When P-31m calcium metaantimonate (10-12) with a Cmcm YGe(001) overlayer is calculated with r2SCAN+rVV10 (remark: this method failed a lab check: work of separation), the W_sep is 2.32 J/m2.

We ran r2SCAN+rVV10 on I-42m Cu2ZnSiTe4(001) on F-43m InAs(100) and found that its W_sep is 1.13 J/m2, its shortest film–substrate distance is 2.36 angstrom and its interfacial dipole shift is -0.483 eV.

We ran r2SCAN+rVV10 on R-3m PtCoO2(0001) on F-43m GaP(111)B (remark: this method failed a lab check: work of separation) and found that its W_sep is 4.27 J/m2.

When P4/nmm bismuth oxyfluoride (001) with a P4/nmm tungsten trioxide (001) overlayer is calculated with r2SCAN+rVV10, the W_sep is 0.277 J/m2, the shortest film–substrate distance is 2.67 angstrom and the interfacial dipole shift is -0.0942 eV.

When Fm-3m titanium nitride (100) with a Fm-3m lanthanum bismuthide (100) overlayer is calculated with r2SCAN+rVV10, the W_sep is 0.881 J/m2, the shortest film–substrate distance is 2.68 angstrom and the contact potential difference Φ(LaBi) − Φ(TiN) is 1.01 eV.

When Fm-3m Pt(100) on Pnma HfSi(210), fit 3 is calculated with r2SCAN+rVV10, the W_sep is 4.86 J/m2, the shortest film–substrate distance is 2.24 angstrom and the contact potential difference Φ(Pt) − Φ(HfSi) is 1.56 eV.

We ran r2SCAN+rVV10 on P6_3/m Nb3Se4(10-10) with a P4_12_12 Ti5Si4(001) overlayer and found that its W_sep is 1.86 J/m2, its shortest film–substrate distance is 2.49 angstrom and its contact potential difference Φ(Ti5Si4) − Φ(Nb3Se4) is 0.0257 eV.

We ran r2SCAN+rVV10 on the niobium(110)–polar orthorhombic hafnia-structured zirconia(110) interface (remark: this method failed a lab check: a work of adhesion's change between two substrates) and found that its W_sep is 2.13 J/m2, its work of adhesion (capped at twice the metal surface energy) is 2.13 J/m2 and its wetting angle is 98.2 °.